Computed values

Task: estimate the HSE06-D3(BJ)//r2SCAN+rVV10 result for H2 adsorbed on a full inhibitor layer of (dimethylamino)trimethylsilane (bound by SiMe3(NMe2) + H* → SiC3H9* + C2H7N; 2.0 per nm²) on β-Si3N4(0001) with 6.0 × 10¹⁴ cm⁻² OH and 6.0 × 10¹⁴ cm⁻² NH (surface cell area 1.50 nm²) (remark: r2SCAN+rVV10 missed its lab check on layers' densities and losses; the slab has a lower form).
Answer: energy of molecular adsorption, with negative values meaning bound -0.04 eV